r2SCAN+U run on CsKVF7 [Cmme] finished: mean voltage with Li down to 1.5 V = 3.22 V, capacity for Li down to 1.5 V = 264 mAh/g, change of volume with Li down to 1.5 V = -4 %
DFT (r2SCAN) run on CaBiF7 [#4] finished: mean voltage with Li down to 1.5 V = 3.96 V, capacity for Li down to 1.5 V = 351 mAh/g, change of volume with Li down to 1.5 V = 8 %